First-principles data

At the r2SCAN level, Na2PdSn2 (I41/amd, No. 141) shows a share of sunlight that a flat surface absorbs of 38 %, a plasmonic quality −ε1/ε2 at 633 nm of 0.33, a reflectance at 633 nm of 47 %, a transmittance of daylight through a film 10 nm thick of 41 %, a contrast of the reflectance between polarisations at 633 nm of 19 points and a ratio of the second-greatest to the greatest of the three principal plasma energies of 1.
At the r2SCAN+rVV10 level, HfS5SeSn2 (P3m1, No. 156) shows an electron effective mass of 0.55 m_e.
At the PBEsol level, CaRe2Si2 (I4/mmm, No. 139) shows a spin polarisation of the current, negative for the minority spin of 0.0 %.
At the r2SCAN level, irarsite (AsIrS) (P213, No. 198) shows a formation energy of -0.7 eV/atom.